At the MACE-MPA-0 (machine-learned potential) level, the point defect P<sub>Te</sub> (site 5 of 5) in La<sub>2</sub>Te<sub>5</sub> (lanthanum telluride) (P2<sub>1</sub>/m) (1 out of 20) (remark: doubtful: it includes the strain energy of another functional's geometry) shows an energy of substitution of 0.9 eV.